Tl$_{3}$TiTa$_{4}$ (space group Cmmm) / DFT-PBEsol (remark: doubtful: the cell and its end members may not have kept one structure) / energy relative to the composition-weighted average of Ti$_{5}$Tl$_{3}$ and Ta$_{5}$Tl$_{3}$ in their Cmmm forms: 19.33 meV atom⁻¹